DFT results

| Compound | Symmetry | Method | Result |
|---|---|---|---|
| Cr3 Ni12 Zn1 (001) surface | P4/mmm, #123 | PBEsol | surface energy σ 2.26 J m-2 |
| Co1 V8 | I4/mmm, #139 | r2SCAN | density ρ 6.70 g/cc; E_compound − E_competing phases 4 meV per atom; crystal binding energy relative to isolated atoms 4.74 eV per atom; D(E_F) 1.11 per eV per atom |